Simulation summary

1. amorphous In-Ga oxide (In:Ga = 3:1), Ga atom (bonded to 4 O; 3.73 Å from the defect) at interstitial H (charge -1; as H on metal; nearest metals In at 1.8 Å, In at 2.0 Å, Ga at 2.8 Å, In at 3.0 Å and Ga at 3.7 Å): HSE06 on r2SCAN geometries (remark: such values missed their lab check; a learned potential made the glass; usually not the lowest form at this charge) ⁷¹Ga QCC (C_Q) -15.4 MHz
2. bare Co(0001), reaction Hf(NMe2)4 → Hf(NMe2)3* + NMe2* (Hf(NMe2)4 = tetrakis(dimethylamido)hafnium) at a full inhibitor layer of bis(dimethylamino)dimethylsilane (bound by SiMe2(NMe2)2 → SiC6H17N2* + ½ H2; 0.7 per nm²), 1.47 nm² cell, gas at 10 Pa: transition-state theory on r2SCAN+rVV10 (remark: not checked against measurements; an unconfirmed saddle; the inhibitors move aside, over an unknown barrier; the product can fall back, so it assumes a further step that takes 1 s; with estimated vibrations) log10 of net reaction events per site per second at 150 °C, disregarding competing reactions 4.1, log10 of net reaction events per site per second at 250 °C, disregarding competing reactions 3.1, log10 of net reaction events per site per second at 350 °C, disregarding competing reactions -0.2